According to r2SCAN, LaSc₃As₂P₂ (space group Cmmm, orthorhombic) (superlattice with 1/1 periodicity) has a density of states within about 0.4 eV of the Fermi energy of 0.114 states/eV per atom. According to MS2, BaPtInGe₂ (space group I4mm, tetragonal) (remark: doubtful: it includes the strain energy of another functional's geometry) has a ΔHf of -0.63 eV per atom.